- Zr4P3O [Cmmm]: SevenNet-l3i5 (machine-learned potential) (remark: without LO-TO splitting) highest phonon wavenumber at q = 0 (without LO–TO splitting) 438 cm-1
- ordered In0.2Ga0.8P0.4As0.6 [Imm2]: PET-OMAD-S (machine-learned potential) (remark: without LO-TO splitting) highest phonon wavenumber at q = 0 (without LO–TO splitting) 342 cm-1
- ordered Ge0.5Si0.5O2 [C2221], under biaxial strain of +1.5% in the (010) plane, other dimensions fixed: DFT (PBEsol) (remark: without LO-TO splitting) highest phonon wavenumber at q = 0 (without LO–TO splitting) 1100 cm-1
- ScAuIn5 [P4/mmm]: DFT (PBEsol) (remark: without LO-TO splitting) highest phonon wavenumber at q = 0 (without LO–TO splitting) 165 cm-1
- RbKBa2Sb2 [P-6m2]: SevenNet-l3i5 (machine-learned potential) (remark: without LO-TO splitting) highest phonon wavenumber at q = 0 (without LO–TO splitting) 95 cm-1
- ordered GaAs0.2Sb0.8 [I-4]: SevenNet-0+D3(BJ) (machine-learned potential) (remark: without LO-TO splitting) highest phonon wavenumber at q = 0 (without LO–TO splitting) 200 cm-1
- BaMgBi2 [I4/mmm]: SevenNet-0 (machine-learned potential) (remark: without LO-TO splitting) highest phonon wavenumber at q = 0 (without LO–TO splitting) 185 cm-1
- ordered KTa0.5Nb0.5O3 [Cm]: r2SCAN meta-GGA (remark: without LO-TO splitting) highest phonon wavenumber at q = 0 (without LO–TO splitting) 836 cm-1
- CeLi2In [P4/mmm]: PET-OMat-S (machine-learned potential) (remark: doubtful: it relaxed to a cell whose proportions differ from the given one's by over 8%; without LO-TO splitting) highest phonon wavenumber at q = 0 (without LO–TO splitting) 320 cm-1
- Zr2Ti2Hg [Cmmm]: PET-OMat-S (machine-learned potential) (remark: without LO-TO splitting) highest phonon wavenumber at q = 0 (without LO–TO splitting) 218 cm-1
- SrLiAs [P63/mmc]: vdW-DF-C09 (remark: without LO-TO splitting) highest phonon wavenumber at q = 0 (without LO–TO splitting) 420 cm-1
- MgLaCo2Sb2 [P-3m1]: PET-OMat-S (machine-learned potential) (remark: without LO-TO splitting) highest phonon wavenumber at q = 0 (without LO–TO splitting) 289 cm-1